{"compound": "orthorhombic Mg2Pb3S4Se", "space_group": "Imm2", "method": "MS-B86bl", "remark": "doubtful: it includes the strain energy of another functional's geometry", "formation energy per atom [eV per atom]": -0.7}
{"compound": "tetragonal Cs2RbNbOF5", "space_group": "I4mm", "method": "revTPSS", "remark": "doubtful: a missing or small moment may come from starting with too little spin, or none", "calculated bandgap [eV]": 0.0}
{"compound": "orthorhombic MgHg2ZnSe4", "space_group": "Aem2", "method": "MACE-MPA-0 (machine-learned potential)", "Hill shear modulus [GPa]": 15.84, "VRH-averaged elastic modulus E [GPa]": 42.38, "highest zone-center phonon frequency of the computed cell [cm-1]": 265.2, "total energy with respect to the I-42m-ordered phase [meV/atom]": -0.936, "Poisson's ratio (Voigt–Reuss–Hill average)": 0.338, "longitudinal sound velocity v_l (polycrystalline) [km/s]": 3.289}
{"compound": "monoclinic Ca2Fe2N3", "space_group": "C2/m", "system": "-1.6% strain applied along the [010] axis", "method": "r2SCAN", "atomic volume [Å³ per atom]": 12}
{"compound": "trigonal Cs2YScO4", "space_group": "P-3m1", "method": "r2SCAN", "electron effective mass [m_0]": 0.47}
{"compound": "CoNb6", "space_group": "I4/mmm", "system": "+1.5% uniaxial strain along [001], other dimensions held", "method": "r2SCAN", "average nearest-neighbor distance [Å]": 2.784, "shortest Co–neighbor distance in the first coordination shell [Å]": 2.727, "distance from cobalt to the furthest atom in its first coordination sphere [Å]": 2.727}
{"compound": "tetragonal LiAgScAlS4", "space_group": "I-4", "method": "PBEsol", "Debye temperature from elastic constants [K]": 252.9}
{"compound": "orthorhombic TaReTe4", "space_group": "Amm2", "method": "optB88-vdW", "remark": "doubtful: it includes the strain energy of another functional's geometry", "total energy with respect to the Pmmn-ordered phase [meV/atom]": 115.7}
{"compound": "tetragonal WCoNi2Ge2", "space_group": "P4mm", "method": "r2SCAN", "atomic volume [Å³ per atom]": 13}
{"compound": "cubic LiPd2", "space_group": "Fd-3m", "method": "PBEsol", "atomic volume [Å³ per atom]": 16}
{"compound": "monoclinic PdCoNiAuIn6", "space_group": "Pm", "system": "(001) in-plane biaxial strain of -1.5%", "method": "TM", "density of states within about 0.2 eV of the Fermi energy [states/eV per atom]": 0.370}
{"compound": "orthorhombic Ba2SrY3Ag3In3", "space_group": "Imm2", "method": "LDA", "remark": "doubtful: it includes the strain energy of another functional's geometry", "formation energy per atom [eV per atom]": -0.3}